Simulation summary

Ba6MgZnO8 in R32 was studied in DFT-r2SCAN, where its Γ-point frequency of the computational cell's topmost phonon branch equals 649.0 1/cm and its enthalpy of mixing ΔH_mix from the R-3c end members Ba3ZnO4 and Ba3MgO4 equals -0.033 meV atom⁻¹.